First-principles data

4H-silicon carbide (space group P6_3mc), C vacancy paired with Ti incorporated on the Si sublattice (V_C–Ti_Si), 4H polytype, charge +1, spin 1/2, on the hexagonal site of C and the quasi-cubic site of Si, about Cs symmetry, nucleus: Ti with 3 C at 2.00 to 2.13 Å, part of the defect and with the most spin | DFT-HSE06 (remark: transition-metal guests' couplings missed their lab check; much of the isotropic part may be the PAW potential's error; the orbital term is left out, and may be large) | ⁴⁷Ti isotropic hyperfine coupling constant 6.47 MHz
anatase (titanium dioxide), Cu incorporated on the Ti sublattice (Cu_Ti), charge -1, spin 1, about D2d symmetry, nucleus: Ti with 6 O at 1.90 to 2.01 Å, 3.01 Å from the atom with the most spin, mean of 4 alike | DFT-HSE06 (remark: hardly checked against measurements for such a metal) | ⁴⁷Ti isotropic hyperfine coupling constant 0.79 MHz | ⁴⁷Ti anisotropic hyperfine coupling b (A∥ = a + 2b) 0.18 MHz
β-silicon nitride (space group P6_3/m), Ti at an interstitial site (Ti_i), charge 0, spin 1, about Ci symmetry, nucleus: Ti with 6 N at 2.44 to 2.46 Å and 6 Si at 2.71 to 2.81 Å, part of the defect and with the most spin | DFT-HSE06 (remark: transition-metal guests' couplings missed their lab check; this charge is never the stable one; much of the isotropic part may be the PAW potential's error; the orbital term is left out, and may be large) | ⁴⁷Ti isotropic hyperfine coupling constant -12.1 MHz
gallium nitride, Ti at an interstitial site (Ti_i), charge +3, spin 1/2, about Cs symmetry, nucleus: Ti with 6 N at 1.83 to 2.68 Å and 5 Ga at 2.46 to 2.58 Å, part of the defect and with the most spin | r2SCAN on HSE06 geometries (remark: transition-metal guests' couplings missed their lab check; much of the isotropic part may be the PAW potential's error; the orbital term is left out, and may be large; in a test radical the isotropic part was over 25% off the all-electron value) | ⁴⁷Ti isotropic hyperfine coupling constant 24.8 MHz
HfZrO4 (space group Pc), Ti on Hf's site, polar orthorhombic phase, Hf and Zr in alternate (001) planes, charge +1, spin 1/2, about C1 symmetry, nucleus: Ti with 7 O at 1.89 to 2.30 Å, part of the defect, 2.14 Å from the atom with the most spin | DD-PBE0 on HSE06 geometries (remark: transition-metal guests' couplings missed their lab check; a lower, rearranged state exists; much of the isotropic part may be the PAW potential's error; the orbital term is left out, and may be large) | ⁴⁷Ti isotropic hyperfine coupling constant 3.27 MHz
antiferrodistortive strontium titanate, Ti vacancy (V_Ti), charge -1, spin 1/2, about C1 symmetry, nucleus: Ti with 6 O at 1.78 to 2.39 Å, 3.39 Å from the atom with the most spin | PBEsol on HSE06 geometries (remark: this charge is never the stable one; the state is in doubt; some of the distortion may be the host's own) | ⁴⁷Ti isotropic hyperfine coupling constant -0.25 MHz | ⁴⁷Ti anisotropic hyperfine coupling b (A∥ = a + 2b) -0.93 MHz | nuclear quadrupole coupling constant C_Q of ⁴⁷Ti 37.9 MHz | atomic spin population (Voronoi partitioning) 0.006 electrons
monoclinic HfO2 (space group P21/c), Ti on Hf's site next to a vacancy of O, charge 0, spin 1, on the O site with 3 Hf at a mean 2.08 Å, about C1 symmetry, nucleus: Ti with 6 O at 2.04 to 2.26 Å, part of the defect and with the most spin | PBEsol on HSE06 geometries (remark: transition-metal guests' couplings missed their lab check; much of the isotropic part may be the PAW potential's error; the orbital term is left out, and may be large) | ⁴⁷Ti isotropic hyperfine coupling constant 6.43 MHz